orthorhombic ordered Sn0.75Ge0.25O2 in No. 47 ([001]–[010] shear strain: +1.5%) was studied in mBJ, where its mean electron effective mass equals 0.24 m_e.
Within r2SCAN, rhombohedral AgFeC2O6 in No. 148 (remark: not the ground state; doubtful) is found to have a mean electron effective mass of 2.07 m_e.
AlGaB2N4 in Amm2 (-2% uniaxial strain along [001]) was studied in PW91, where its mean electron effective mass equals 0.68 m_e.
rhombohedral InGaO3 in No. 161 (ε_biax = -3% in the (0001) plane) was studied in GLLB-SC, where its mean electron effective mass equals 0.25 m_e.
Within r2SCAN, tetragonal Sr2CaHf2O7 in No. 107 is found to have a mean electron effective mass of 0.52 m_e.
Within PBE+D3(BJ), rhombohedral CaCl2 in No. 166 (same cell size and shape as CdCl2) is found to have a mean electron effective mass of 0.80 m_e.
Within revPBE, rhombohedral CdZnGe2O6 in No. 146 is found to have a mean electron effective mass of 0.18 m_e.
Within LDA, monoclinic HfPtS4 in No. 10 is found to have a mean electron effective mass of 0.43 m_e.
Within PBE, BePdF6 in R-3 (-1.2% biaxial strain in the (0001) plane) (remark: doubtful) is found to have a mean electron effective mass of 3.39 m_e.
hexagonal TiSiC2 in No. 186 was studied in PBEsol, where its mean electron effective mass equals 0.65 m_e.
tetragonal TiWO5 in No. 107 was studied in vdW-DF-cx (remark: doubtful), where its mean electron effective mass equals 0.37 m_e.
Within r2SCAN, rhombohedral SrSc2B2O7 in No. 155 is found to have a mean electron effective mass of 0.62 m_e.
Within TPSS, monoclinic ordered Sn0.5Si0.5O2 in No. 14 is found to have a mean electron effective mass of 0.28 m_e.
rhombohedral Li2TaNbO6 in No. 146 (uniaxial ε_[0001] = +3.6%, ε_⊥ = 0) was studied in LDA, where its mean electron effective mass equals 1.09 m_e.
triclinic Na7AgB4O10 in No. 1 was studied in PBE+D3, where its mean electron effective mass equals 0.56 m_e.
MgZnTe2 in P3m1 was studied in LDA, where its mean electron effective mass equals 0.11 m_e.
Within GLLB-SC, trigonal HfZr2O6 in No. 164 (remark: doubtful) is found to have a mean electron effective mass of 1.20 m_e.
orthorhombic CdZn2S2Se in No. 44 was studied in PBEsol, where its mean electron effective mass equals 0.12 m_e.
A 2D slab of TiPt2S2Se4 (uniaxially strained by +2% along a shortest lattice vector) was studied in GFN1-xTB (tight binding) (remark: doubtful), where its mean electron effective mass equals 3.94 m_e.
ferroelectric LiTaO3 in R3c was studied in vdW-DF, where its mean electron effective mass equals 1.24 m_e.
orthorhombic TaNbO5 in No. 26 (ε_biax = -0.75% in the (001) plane) was studied in r2SCAN, where its mean electron effective mass equals 0.79 m_e.
cubic CuReO4 in No. 227 was studied in PBEsol+U (remark: doubtful), where its mean electron effective mass equals 3.27 m_e.
orthorhombic PbSrZr2O6 in No. 38 was studied in PBEsol (remark: doubtful), where its mean electron effective mass equals 0.92 m_e.
Within LDA, Y2ScInN4 in P2/m (-1.6% biaxial strain in the (001) plane) is found to have a mean electron effective mass of 0.24 m_e.
rhombohedral MnO in No. 166 (ε_biax = -1.5% in the (0001) plane) was studied in PBEsol (remark: doubtful), where its mean electron effective mass equals 0.32 m_e.
Within r2SCAN, orthorhombic Cs2TaNbO6 in No. 25 (ε_biax = -3.6% in the (001) plane) (remark: doubtful) is found to have a mean electron effective mass of 0.57 m_e.
Within PBE+D3(BJ), rhombohedral ordered GaP0.2As0.8 in No. 160 ((0001) in-plane biaxial strain of +1.5%, no out-of-plane cell relaxation) is found to have a mean electron effective mass of 0.03 m_e.
Within LDA, hexagonal MoSSe in No. 187 (remark: doubtful) is found to have a mean electron effective mass of 0.61 m_e.
Al3AsSb2 in P3m1 (-1% biaxial strain in the (10-10) plane) was studied in PBE, where its mean electron effective mass equals 0.11 m_e.
tetragonal Tl2InSbS4 in No. 111 was studied in r2SCAN (remark: doubtful), where its mean electron effective mass equals 0.44 m_e.
KScPb2O6 in Amm2 (on the lattice of KScTi2O6) was studied in PBE, where its mean electron effective mass equals 0.23 m_e.
cubic Na3SbS4 (under an applied pressure of 0.5 GPa) was studied in PBEsol+D3(BJ), where its mean electron effective mass equals 0.72 m_e.